Calculated properties

YScInN3 (space group I4mm) by DFT-PBE => calculated E_gap 0.7 eV
Pb3Zr2SnO9 (space group P4/mmm), at 3 GPa by DFT-HSE06 => calculated E_gap 3.6 eV
wolframite-type scandium tantalate by DFT-r2SCAN => calculated E_gap 4.7 eV
gamma-InSe (space group R3m), +3% uniaxial strain along [0001] by r²SCAN+D3(BJ)-ATM => calculated E_gap 1.1 eV [expt.: unstrained InSe (rhombohedral, R3m): band gap = 1.32 eV (indirect)]